Computed values

[ωB97X-D3(BJ)] gaseous In(OH)(Me-amd)2⁺, doublet, cation of: bis(N,N'-dimethylacetamidinato)(hydroxo)indium: Hirshfeld charge on the In atom = 0.70 e, Hirshfeld charge on the hydroxo ligand = -0.29 e, least positive Hirshfeld charge on one N,N'-dimethylacetamidinato ligand = 0.01 e, most positive Hirshfeld charge on one N,N'-dimethylacetamidinato ligand = 0.57 e, Hirshfeld spin population on the In atom = 0.01, Hirshfeld spin population on the hydroxo ligand = 0.00
[ωB97X-D3(BJ)] gaseous InCp3⁺, doublet, cation of: tris(cyclopentadienyl)indium: Hirshfeld charge on the In atom = 0.60 e, least positive Hirshfeld charge on one cyclopentadienyl ligand = 0.01 e, most positive Hirshfeld charge on one cyclopentadienyl ligand = 0.38 e, Hirshfeld spin population on the In atom = 0.01, lowest Hirshfeld spin population on one cyclopentadienyl ligand = -0.01, highest Hirshfeld spin population on one cyclopentadienyl ligand = 0.97